| Crystal | Symmetry | Theory | Density of states within about 0.2 eV of the Fermi energy [states/eV per atom] |
|---|---|---|---|
| Ir2In3 | #164 | HSE06 | 0.505 |